Computed values

With RPBE, we obtain for epitaxial Ni lattice-matched in-plane to TiN(111), with a full layer of O at the positions of the next N atoms (remark: the same calculation in r2SCAN+rVV10 missed its lab check on wetting; an idealized termination) an energy per atom to add monolayer 1 from the unstrained bulk metal (negative if it wets) of 1.65 eV, an energy per atom to add monolayer 2 from the unstrained bulk metal of 0.22 eV, an energy per atom to add monolayer 3 from the unstrained bulk metal of 0.46 eV, a change in surface energy from the first monolayer, against the bulk metal of 3.41 J/m² and a binding energy per atom of the first monolayer against free atoms (positive if bound) of 2.49 eV.